Within hybrid DFT (HSE06), tetragonal MnZn₂CoSe₄ in P4̄2m (+1.5% uniaxial strain along [001]) is found to have a lowest optical phonon at the zone centre (negative if imaginary) of 64.86 cm⁻¹.